{"formula": "Rb2NbSeCl5", "sg": "I4mm", "xc": "r2SCAN+D3(BJ)", "hole mass (harmonic mean over directions) [m_e]": 1.261}
{"formula": "PbN3Cl", "sg": "P21/m", "xc": "SG4", "remark": "doubtful", "hole mass (harmonic mean over directions) [m_e]": 0.881}
{"formula": "NaZn2GaO4", "sg": "I-42m", "xc": "WC", "hole mass (harmonic mean over directions) [m_e]": 0.669, "shear modulus (Hill average) [GPa]": 27.84, "Young's modulus (Hill average) [GPa]": 76.69, "elastic constant C11 [GPa]": 174.9, "elastic constant C12 [GPa]": 94.40, "elastic constant C13 [GPa]": 108.2}
{"formula": "ZnSnSe2", "sg": "R3m", "xc": "rVV10", "hole mass (harmonic mean over directions) [m_e]": 0.372, "shear modulus (Hill average) [GPa]": 13.04, "Young's modulus (Hill average) [GPa]": 33.84, "elastic constant C11 [GPa]": 65.86, "elastic constant C12 [GPa]": 24.20}